DFT results

| compound | symmetry | system | method | remark | isotropic hyperfine constant a_iso of ¹³⁹La [MHz] | ¹³⁹La dipolar hyperfine term A_dip (A∥ = A_iso + 2A_dip) [MHz] |
|---|---|---|---|---|---|---|
| hexagonal La2O3 | P-3m1 | Hf on La's site next to a vacancy of La, charge -3, spin 1/2, about C1 symmetry, nucleus: La with 7 O at 2.32 to 2.76 Å, 3.86 Å from the atom with the most spin | HSE06 | not fully relaxed; probably depends on the cell's size; the isotropic part lacks core polarization | 21.2 | -0.39 |